Formula	Space group	System	Method	Result	lab value
As2BIn	P-4m2	-	DFT (PBEsol)	mean distance to the nearest neighbour 2.272 Å; lattice constant a 3.736 Å; lattice constant c 5.754 Å; mean distance from the In site to its 4 nearest neighbours 2.573 Å	-
PSc	Fm-3m	on the lattice of ScAs	DFT (PBEsol)	density of states within about 0.2 eV of the Fermi level 0.131 states/eV per atom	-
B2NP	I-42d	+1.5% biaxial strain in the (110) plane, other dimensions held	rVV10	hole mass (harmonic mean over directions) 0.698 m_e	-
zinc-blende AsGa	F-43m	at 2 GPa	HSE06@PBE	calculated band gap 1.50 eV	AsGa (F-43m) at ambient pressure: band gap = 1.43 eV (bulk)
LaNbSe4	C2/c	-	DFT (PBEsol)	formation energy -1.16 eV/atom	-
osbornite (NTi)	-	-1% uniaxial strain along [111]	DFT (PBEsol)	lattice constant a 4.197 Å; density 5.558 g/cm³; mean distance to the nearest neighbour 2.099 Å; shortest distance from Ti to its first shell of neighbours 2.099 Å; longest distance from Ti to its first shell of neighbours 2.099 Å; mean transverse strain 0.265 %	unstrained NTi (Fm-3m): density = 5.43 g/cm³ (theoretical density); unstrained NTi (rock-salt (NaCl type), Fm-3m): a = 4.241 Å (298 K, X-ray diffraction)
Al3Pt2	P-3m1	-	DFT (PBEsol)	volume 15.9 Å³/atom	-
antifluorite Rb2S	Fm-3m	+0.75% uniaxial strain along [001]	DFT (PBEsol)	shear modulus (Hill average) 8.07 GPa; Young's modulus (Hill average) 21.06 GPa; energy relative to the unstrained cell 0.017 meV/atom; uniaxial stress, positive in tension 0.194 GPa; Poisson's ratio (Hill average) 0.306	-